* gas-phase ligand exchange Ir(C2H4)2Cp + AlCl3 → Ir(C2H4)2Cl + AlCpCl2: transition-state theory with Eckart tunneling on PBE0-D3(BJ)//ωB97X-D3(BJ) (remark: not checked against measurements; in ωB97M-V at 300 °C it's limited by the products' separation, so only an upper bound; a lower saddle may exist; the pair may be trapped as a complex) log10 of the rate constant in cm³ molecule⁻¹ s⁻¹ (100 °C, high-pressure limit) -30.4, log10 of the rate constant in cm³ molecule⁻¹ s⁻¹ (200 °C, high-pressure limit) -25.6, log10 of the rate constant in cm³ molecule⁻¹ s⁻¹ (300 °C, high-pressure limit) -22.5, log10 of the rate constant in cm³ molecule⁻¹ s⁻¹ (400 °C, high-pressure limit) -20.3
* gas-phase oxidative-addition pathway from RhH(CO)3 + HI to RhH2I(CO)3: transition-state theory with Eckart tunneling on PBE0-D3(BJ)//ωB97X-D3(BJ) (remark: the same calculation in ωB97M-V missed its lab check on rates; part of the path wasn't followed, so the barrier may be higher; overstated, as the saddle lies below the reactants; may be far slower at low pressure) log10 of the rate constant in cm³ molecule⁻¹ s⁻¹ (100 °C, high-pressure limit) -10.5, log10 of the rate constant in cm³ molecule⁻¹ s⁻¹ (200 °C, high-pressure limit) -11.1, log10 of the rate constant in cm³ molecule⁻¹ s⁻¹ (300 °C, high-pressure limit) -11.4, log10 of the rate constant in cm³ molecule⁻¹ s⁻¹ (400 °C, high-pressure limit) -11.7
* gas-phase ligand exchange Ru(C2H5)Cp(CO)2 + AlCl3 → Ru(C2H5)Cl(CO)2 + AlCpCl2: transition-state theory with Eckart tunneling on PW6B95-D3(BJ)//ωB97X-D3(BJ) (remark: not checked against measurements; in ωB97M-V at 300 °C it's limited by the products' separation, so only an upper bound) log10 of the rate constant in cm³ molecule⁻¹ s⁻¹ (100 °C, high-pressure limit) -27.1, log10 of the rate constant in cm³ molecule⁻¹ s⁻¹ (200 °C, high-pressure limit) -23.0, log10 of the rate constant in cm³ molecule⁻¹ s⁻¹ (300 °C, high-pressure limit) -20.3, log10 of the rate constant in cm³ molecule⁻¹ s⁻¹ (400 °C, high-pressure limit) -18.8
* gas-phase ligand exchange Ir(C2H4)2Cp + AlH3 → IrH(C2H4)2 + AlH2Cp: transition-state theory with Eckart tunneling on r2SCAN-D4//ωB97X-D3(BJ) (remark: not checked against measurements; one step's saddle wasn't found in DFT) log10 of the rate constant in cm³ molecule⁻¹ s⁻¹ (100 °C, high-pressure limit) -19.1, log10 of the rate constant in cm³ molecule⁻¹ s⁻¹ (200 °C, high-pressure limit) -16.8, log10 of the rate constant in cm³ molecule⁻¹ s⁻¹ (300 °C, high-pressure limit) -15.9, log10 of the rate constant in cm³ molecule⁻¹ s⁻¹ (400 °C, high-pressure limit) -15.5